## HfZrO4 (Pc), Sc on Hf's site next to Y on Hf's site, polar orthorhombic phase, Hf and Zr in alternate (001) planes, charge 0
r²SCAN results
Bader atomic charge at a single O site (distance to defect centre: 1.3 Å): -1.34 e
Bader atomic charge at a single O site (distance to defect centre: 1.4 Å): -1.35 e
Bader atomic charge at a single O site (distance to defect centre: 2.5 Å): -1.32 e
Bader atomic charge at a single O site (distance to defect centre: 2.8 Å): -1.36 e
Bader atomic charge at a single O site (distance to defect centre: 2.9 Å): -1.34 e
average net Bader charge of 2 oxygen atoms at a distance of 3.0 Å from the defect centre: -1.33 e

## hydroxylated bixbyite In2O3(111) surface with 3.4 bridging OH groups per nm², surface O atom (bonded to In, and to Ti of the adsorbate; 0.6 Å above the adsorbate-free surface's top heavy atom) beside the adsorbed product of the step O-H* + Ti(OiPr)4 → O-Ti(OiPr)3* + iPrOH, coverage 0.56 × 10¹⁴ cm⁻²
r²SCAN on r²SCAN+rVV10 geometries results
remark: the product may have lower forms
initial-state Bader charge of O (no core hole): -1.11 e
Bader charge on O in the core-hole state, including the charge of the hole: -0.70 e

## rutile titanium dioxide (P42/mnm), Al_{Ti}–V_{O} complex, charge +1, atom: O with 1 Al at 1.87 Å and 2 Ti at 1.93 to 1.98 Å, 1.9 Å from the defect
r²SCAN results
ground-state partial charge on oxygen from Bader analysis: -1.31 e
change in O Bader charge relative to the perfect crystal: -0.14 e

## hydroxylated hexagonal La2O3(0001), with 10.0 OH per nm², surface O atom (bonded to 3 La, and to B of the adsorbate; 0.8 Å below the adsorbate-free surface's top heavy atom) beside reacted B2H6 (rearranged), coverage 0.83 per nm²
r²SCAN on r²SCAN+rVV10 geometries results
remark: one of several forms of this termination; the surface is metastable, as it has a lower form; other products may be lower; a little less sure, as it converged slowly
Bader charge on O in the core-hole state, including the charge of the hole: -0.91 e

## bare monoclinic HfO2(001), O atom (bonded to H and O; donating an H bond to O) of intact adsorbed H2O2, coverage 0.95 per nm²
r²SCAN on r²SCAN+rVV10 geometries results
remark: the surface is metastable, as it has a lower form; at best metastable, as a reacted form is lower; a bond of the surface opens; less sure, as electrons probably drifted into a level that the hole pulls down
Bader charge on O in the core-hole state, including the charge of the hole: -0.31 e
change in adsorbate Bader electron population from the ground state to the core-hole state (overestimates electron transfer): 0.42

## hydroxylated monoclinic ZrO2(-111) surface (4.5 bridging OH/nm²), surface O atom (bonded to H and Zr; accepting an H bond from N, accepting an H bond from O; 0.4 Å above the adsorbate-free surface's top heavy atom) beside intact adsorbed NH3, coverage 0.75 × 10¹⁴ cm⁻²
r²SCAN on r²SCAN+rVV10 geometries results
remark: a bond of the surface opens
initial-state Bader charge of O (no core hole): -1.29 e
Bader charge on O in the core-hole state, including the charge of the hole: -0.84 e

## bare amorphous InGaZnO4, surface O atom (bonded to 3 Zn, and to Hf of the adsorbate; 1.6 Å below the adsorbate-free surface's top heavy atom) beside the adsorbed product of the step Hf(NMe2)3* → Hf(NMe2)2* + NMe2* (earlier: Hf(NMe2)4 dissociates at its bond to NMe2), coverage 0.86 per nm²
r²SCAN on r²SCAN+rVV10 geometries results
remark: one small patch, and a learned potential made the glass; the product may have lower forms
initial-state Bader charge of O (no core hole): -1.30 e
Bader charge on O in the core-hole state, including the charge of the hole: -0.81 e

## Si(100)-(2×1), with one F on each dimer atom, O atom (in O2Ru; bonded to Ru, and to Si of the surface) of reacted RuO4 (split into O2Ru (on Si) and 2 × O (on Si)), coverage 0.85 per nm²
r²SCAN on r²SCAN+rVV10 geometries results
remark: other products may be lower
initial-state Bader charge of O (no core hole): -1.09 e

## α-alumina, C_{O}–Zr_{Al} complex, defect charge of +1
r²SCAN results
Bader atomic charge at a single O site (distance to defect centre: 3.2 Å): -1.67 e
Bader atomic charge at a single O site (distance to defect centre: 3.5 Å): -1.68 e
average net Bader charge of 2 oxygen atoms at a distance of 3.7 Å from the defect centre: -1.67 e
Bader atomic charge at a single O site (distance to defect centre: 4.3 Å): -1.67 e
Bader atomic charge at a single O site (distance to defect centre: 4.6 Å): -1.67 e
Bader atomic charge at a single O site (distance to defect centre: 5.4 Å): -1.67 e

## α-quartz silica, Ge_{Si}–Li_{i} complex, defect charge of -1
r²SCAN results
average net Bader charge of 2 oxygen atoms at a distance of 4.6 Å from the defect centre: -1.64 e

## hydroxylated w-ZnO(0001) with a bridging OH coverage of 5.6 nm⁻², O atom (in C3H7O; bonded to C, and to Zn of the surface; accepting 2 H bonds from O) of reacted iPrOH (split into C3H7O (on Zn) and H (on O)), coverage 0.92 × 10¹⁴ cm⁻²
r²SCAN on r²SCAN+rVV10 geometries results
remark: the slab has an unscreened polarization field; other products may be lower
initial-state Bader charge of O (no core hole): -1.23 e
Bader charge on O in the core-hole state, including the charge of the hole: -0.74 e
change in adsorbate Bader electron population from the ground state to the core-hole state (overestimates electron transfer): 0.27

## clean (111)-oriented Cu2O surface, surface O atom (bonded to 2 Cu, and to C of the adsorbate; 0.1 Å above the adsorbate-free surface's top heavy atom) beside intact adsorbed Mo(CO)6, coverage 0.81 × 10¹⁴ cm⁻²
r²SCAN on r²SCAN+rVV10 geometries results
remark: another termination may be more stable; the surface is metastable, as it has a lower form; partly dissociated, with a bond stretched by over 18%; includes a rearrangement of the slab; a bond of the surface opens; less sure, as electrons probably drifted into a level that the hole pulls down
Bader charge on O in the core-hole state, including the charge of the hole: -0.75 e